{"compound": "a-InGaZnO4 model prepared by cooling at 3 K/ps", "system": "O atom (bonded to 2 In and 1 Zn; 3.34 Å from the defect) at interstitial H (charge -1; as a hydroxyl; nearest metals Zn at 2.3 Å, Zn at 2.5 Å, In at 2.6 Å, In at 2.6 Å and Ga at 3.0 Å)", "method": "HSE06 on r2SCAN geometries", "remark": "such values missed their lab check; a learned potential made the glass; it may ionize in a larger cell; metals trap two of the electrons, and in HSE06 such forms are almost never as stable as charge +1", "quadrupole coupling C_Q of ¹⁷O [MHz]": 5.00}